First-principles data

1. the reaction MoCl5* → MoCl4* + Cl* on Si-terminated tetragonal MoSi2(112) precovered with 5.6 I per nm², 1.24 nm² cell: harmonic transition-state theory on optB88-vdW//rev-vdW-DF2 (remark: the same calculation in rev-vdW-DF2 missed its lab check on clean surfaces' barriers; the surface itself rearranges; the layer rearranges into a higher form than its reference, and a lower one may exist; the search may have missed a lower arrangement of the layer) log10 of the forward rate constant in s⁻¹ (200 °C) 9.9, log10 of the forward rate constant in s⁻¹ (300 °C) 10.2, log10 of the forward rate constant in s⁻¹ (400 °C) 10.5, log10 of the backward rate constant in s⁻¹ (300 °C, per site at unit coverages) 13.1
2. reaction SiH3CH3* → CH3* + SiH3* on Co/Si-terminated CoSi(100) precovered with 3.4 CH2CHCH2 per nm², 1.17 nm² surface supercell: harmonic transition-state theory on optB88-vdW//rev-vdW-DF2 (remark: the same calculation in rev-vdW-DF2 missed its lab check on clean surfaces' barriers; the layer rearranges into a higher form than its reference, and a lower one may exist) log10 of the forward rate constant in s⁻¹ (200 °C) -0.5, log10 of the forward rate constant in s⁻¹ (300 °C) 1.7, log10 of the forward rate constant in s⁻¹ (400 °C) 3.2, log10 of the backward rate constant in s⁻¹ (300 °C, per site at unit coverages) 5.3, log10 of the reaction probability per collision from the gas (300 °C, if the layer doesn't block it) -9.6
3. reaction IrO(MeCp)* → IrO* + (MeCp)* on Ir(211): harmonic transition-state theory on RPBE//rev-vdW-DF2 (remark: an adsorbate's ring lies on the surface, and has nearly left its metal) log10 of the forward rate constant in s⁻¹ (200 °C) 8.3, log10 of the forward rate constant in s⁻¹ (300 °C) 9.1, log10 of the forward rate constant in s⁻¹ (400 °C) 9.7
4. the reaction HCHO* → HCO* + H* on Ru(0001) precovered with 2.9 CH2CHCH2 per nm², 1.02 nm² cell: harmonic transition-state theory on rev-vdW-DF2 (remark: this method missed its lab check on clean surfaces' barriers) log10 of the forward rate constant in s⁻¹ (200 °C) 12.3, log10 of the forward rate constant in s⁻¹ (300 °C) 12.5, log10 of the forward rate constant in s⁻¹ (400 °C) 12.6